{"compound": "Si5C2Ge3", "space_group": "C2", "system": "point defect Sn_{Ge} (site 1 of 2), 1-in-9 replacement", "method": "PBE+D3(BJ)", "calculated largest spacing between adjacent energy levels near the Fermi level [eV]": 0.634, "calculated energy separation between the highest filled and lowest empty states [eV]": 0.634}
{"compound": "HfTiSi2", "space_group": "Pmc2_1", "system": "(110)-oriented surface, t_film = 9.0 Å", "method": "r²SCAN+SOC", "work function φ [eV]": 3.37}
{"compound": "Ag2InSn", "space_group": "P4/mmm", "system": "neutral In vacancy, 32-atom cell", "method": "DFT-PBEsol", "remark": "doubtful", "average DOS within approximately ±0.4 eV of the Fermi level [states/eV per atom]": 0.356}
{"compound": "Os", "space_group": "P63/mmc", "system": "neutral Os vacancy, 36-atom cell, from the pure elements", "method": "DFT (r2SCAN)", "E_form [eV]": 3.14}
{"compound": "NaLiSrGeS4", "space_group": "I-4", "method": "DFT-PBEsol", "average volume per atom [Å³ per atom]": 21.7}
{"compound": "rock-salt tantalum carbide", "space_group": "Fm-3m", "system": "(110)-oriented surface, t_film = 4.7 Å", "method": "optB88-vdW", "average DOS within approximately ±0.2 eV of the Fermi level [states/eV per atom]": 0.700}
{"compound": "Ba2ZnGe2O7", "space_group": "P-42_1m", "system": "point defect Ga_{Ge}, 1-in-4 replacement", "method": "DFT (r2SCAN)", "substitution energy [eV]": 2.18}
{"compound": "yttrium niobate", "space_group": "P2_1", "method": "DFT-PBEsol", "orientationally averaged effective hole mass (harmonic average) [m0]": 1.756}
{"compound": "CdZnSe2", "space_group": "R3m", "system": "(11-20)-oriented surface, t_film = 6.2 Å", "method": "HSE06@PBE", "conduction band minimum below the vacuum level [eV]": 3.70}
{"compound": "CoAuAs2S2", "space_group": "P2_1", "system": "(100)-oriented surface, t_film = 11.8 Å", "method": "DFT-PBEsol", "work function φ [eV]": 4.71}
{"compound": "Ni2AuInBi", "space_group": "P3m1", "system": "(11-20)-oriented surface, t_film = 6.5 Å", "method": "DFT-PBEsol", "average DOS within approximately ±0.2 eV of the Fermi level [states/eV per atom]": 0.611}
{"compound": "Zn4S3Se", "space_group": "Pmm2", "method": "WC", "calculated largest spacing between adjacent energy levels near the Fermi level [eV]": 1.994, "calculated energy separation between the highest filled and lowest empty states [eV]": 1.994}
{"compound": "Sn4S5TeSe2", "space_group": "Cm", "method": "MACE-MPA-0 (machine-learned potential)", "bulk modulus [GPa]": 34}
{"compound": "CrTi3ZrN5", "space_group": "I4mm", "system": "(110) surface, 6.4 Å film", "method": "DFT-PBEsol", "average DOS within approximately ±0.2 eV of the Fermi level [states/eV per atom]": 0.363, "spin polarization near the Fermi level [%]": -4.53, "highest spin moment of any atom [μB]": 2.291}
{"compound": "rock-salt barium sulfide", "system": "(110)-oriented surface, t_film = 13.7 Å", "method": "PBEsol+D3(BJ)", "conduction band minimum below the vacuum level [eV]": 2.12, "experiment": "BaS (cubic, Fm-3m): electron affinity = 0.84 eV (800 K)"}
{"compound": "indium monosulfide", "space_group": "P-6m2", "system": "2D form, 1 ML", "method": "PBE+D3(BJ)", "cleaving energy [J/m2]": 0.30}
{"compound": "HfMoP2", "space_group": "Imm2", "method": "DFT-PBE", "average DOS within approximately ±0.2 eV of the Fermi level [states/eV per atom]": 0.201, "⟨vF⟩ [10⁵ m/s]": 2.946}
{"compound": "ZrVTe8", "space_group": "P422", "method": "DFT-PBEsol", "average volume per atom [Å³ per atom]": 28.3}
{"compound": "AgAl5", "space_group": "P2/m", "system": "(001)-oriented surface, t_film = 6.9 Å", "method": "PBE+D3(BJ)", "work function φ [eV]": 4.33}
{"compound": "Fe2PtNi", "space_group": "Pmmm", "method": "SevenNet-l3i5 (machine-learned potential)", "remark": "doubtful: it relaxed to a cell whose proportions differ from the given one's by over 8%", "lowest ω_opt(Γ) (< 0 if imaginary) [1/cm]": 105.8}
{"compound": "FeNiB", "space_group": "Amm2", "system": "point defect Pd_{Ni} (site 2 of 3), 1-in-8 replacement", "method": "PET-OMat-S (machine-learned potential)", "substitution energy [eV]": 0.76}
{"compound": "Pt3Ge2", "space_group": "Cmcm", "system": "(100)-oriented surface, t_film = 5.3 Å", "method": "optB88-vdW", "work function φ [eV]": 5.32}
{"compound": "tetragonal PbTiO3", "space_group": "P4mm", "system": "neutral Ti vacancy, 30-atom cell, from the pure elements", "method": "DFT-PBE", "remark": "doubtful: it includes the strain energy of another functional's geometry", "E_form [eV]": 12.84}
{"compound": "rock-salt barium telluride", "space_group": "Fm-3m", "system": "(110)-oriented surface, t_film = 12.5 Å", "method": "DFT-PBEsol", "calculated band gap [eV]": 1.20}
{"compound": "Au2PbP2", "space_group": "Cmcm", "system": "point defect Bi_{Pb}, 1-in-6 replacement", "method": "DFT-PBEsol", "average DOS within approximately ±0.4 eV of the Fermi level [states/eV per atom]": 0.303}
{"compound": "Sr4PdPb", "space_group": "Pmn2_1", "method": "PET-OMAD-S (machine-learned potential)", "average volume per atom [Å³ per atom]": 34.8}
{"compound": "ScInN2", "system": "slab model of the (11-20) surface, parent-cubic {110} orientation, thickness of about 8 Å, with replacement of the outermost nitrogen by phosphorus", "method": "rev-vdW-DF2", "calculated band gap [eV]": 0.00}
{"compound": "Ga3Al2P5", "space_group": "Cm", "system": "(010) surface, 3.8 Å film", "method": "PBE+D4", "ionization energy [eV]": 5.79}
{"compound": "Ge3Sn3P6N2", "space_group": "P-6", "method": "DFT-PBE", "remark": "doubtful: the cell and its end members may not have kept one structure", "Ge3Sn3N8–Ge3Sn3P8 mixing energy (P-6 endmembers as reference) [meV per atom]": -30.70}
{"compound": "Zr2Sn2SSe7", "space_group": "Cm", "method": "PBE+D3(BJ)", "average DOS within approximately ±0.4 eV of the Fermi level [states/eV per atom]": 0.231}
{"compound": "Bi2TiWO8", "space_group": "C2", "system": "neutral O vacancy (site 3 of 4), 24-atom cell, from the pure elements", "method": "DFT (LDA)", "remark": "doubtful: it includes the strain energy of another functional's geometry", "E_form [eV]": 4.78}
{"compound": "InGaBP3", "space_group": "P3m1", "system": "(11-20)-oriented surface, t_film = 3.7 Å", "method": "DFT-PBEsol", "average nearest-neighbor distance [Å]": 2.116, "height difference between the highest and lowest nuclei in the film [Å]": 2.650, "shortest nearest-neighbor distance [Å]": 1.868}